We ran PET-OMAD-S (machine-learned potential) on BaLi2HfSe4 in I-42m, #121 (remark: without LO-TO splitting) and found that its highest optical phonon frequency at Γ is 293 1/cm. When CuSnBi in P-43m, #215 is calculated with GGA-PBEsol (remark: without LO-TO splitting), the highest optical phonon frequency at Γ is 145 1/cm. When C6H13ClN2 in Cmc21 (at 2 GPa) is calculated with MACE-MPA-0+D3(BJ) (machine-learned potential) (remark: doubtful: it relaxed to a cell whose proportions differ from the given one's by over 8%; without LO-TO splitting), the highest optical phonon frequency at Γ is 3088 1/cm. We ran GGA-PBEsol on PbN3Br in P21/m, #11 (remark: without LO-TO splitting) and found that its highest optical phonon frequency at Γ is 2152 1/cm. When Nb4Re in I4/m is calculated with PET-OMat-S (machine-learned potential) (remark: without LO-TO splitting), the highest optical phonon frequency at Γ is 240 1/cm. When ScTaO4 in Cmmm, #65 is calculated with GGA-PBEsol (remark: without LO-TO splitting), the highest optical phonon frequency at Γ is 813 1/cm. We ran GGA-PBEsol on Ca2Co2Cu in Immm (remark: without LO-TO splitting) and found that its highest optical phonon frequency at Γ is 249 1/cm. When ordered SnCdS1.5Se0.5 in P4/mmm, #123 is calculated with MACE-MPA-0 (machine-learned potential) (remark: without LO-TO splitting), the highest optical phonon frequency at Γ is 172 1/cm.